Computed values

## α-cristobalite SiO2(101) surface with 4.9 single silanol groups per nm², band of the bend of OH bonded to Si (mixed with the Si-O stretch of OH bonded to Si; motion of the slab's own bonds; the 3rd highest in wavenumber of 3 such; one mode per cell) at the reacting site after the step O-H* + SiPh(OMe)3 → O-SiPh(OMe)2* + MeOH, computational cell 1.6 nm² in area
GGA-PBEsol results
remark: not checked against measurements; another conformer than in r2SCAN+rVV10; the product may have lower forms; rough, from few k-points
in-plane infrared intensity Ix + Iy per cell: 140 km/mol